{"formula": "MnO₆Pt₂", "sg": "P3̄1m", "xc": "B3PW91", "largest spin moment on one atom [μB]": 3.039}